First-principles data

1. Au2GaSn8 (space group C2/m): DFT (r2SCAN) theoretical energy band gap 0.0 eV
2. Ba3Rh2Sn3 (space group Cmcm, orthorhombic): DFT (r2SCAN) nearest-neighbour bond length d(Rh–Sn) 2.70 Å, nearest-neighbour bond length d(Ba–Sn) 3.40 Å, nearest-neighbour bond length d(Ba–Rh) 3.50 Å